First-principles data

Ag2BiGeO5 (space group P21/c) by r2SCAN+rVV10 => largest local moment 0.37 μB, magnetization 0.00 T, energy of the lowest non-ferromagnetic order relative to the ferromagnetic state -19 meV per magnetic atom
YMn2GaGe (space group I4mm, No. 107) by r²SCAN => average volume per atom 18 Å³/atom
ZrMnNi2Ga2 (space group P-3m1, No. 164) by r²SCAN => magnetic moment 0.0 μB/atom
Th2Fe3Si4 (space group Cmcm) by r²SCAN => bulk modulus 116 GPa
Lu3RhO6 (space group R-3), (21-34) surface by r2SCAN+rVV10 => ionisation energy 3.9 eV
NdAlBi2 (space group P-1, No. 2) by r2SCAN+rVV10 => formation energy per atom -0.6 eV atom⁻¹
YZrNi2Si2 (space group Pmn2_1, No. 31) by r²SCAN => modulus of rigidity 78 GPa, Young's modulus (Y) 198 GPa
Sc7Pd3H5 (space group P6_3mc, No. 186) by r²SCAN (remark: the magnetic order is undecided) => largest local moment 0.10 μB, magnetization 0.06 T, spin polarization ratio at the Fermi energy (absolute value) 0.00 %
NdYSc2O6 (space group Pmn2_1, No. 31) by r²SCAN (remark: 4f moments left out) => magnetic moment 0.0 μB/atom
Al3O4(OH) (space group Cc) by r²SCAN => formation energy per atom -2.9 eV atom⁻¹
VRhGa2 (space group Imma) by r²SCAN => largest local moment 1.59 μB, magnetization 0.00 T, spin polarization ratio at the Fermi energy (absolute value) 0.00 %, energy of the lowest non-ferromagnetic order relative to the ferromagnetic state -126 meV per magnetic atom
Nb2Cr2C3 (01-15) surface (space group R-3m, No. 166) by r²SCAN => E_surf 2.0 J/m2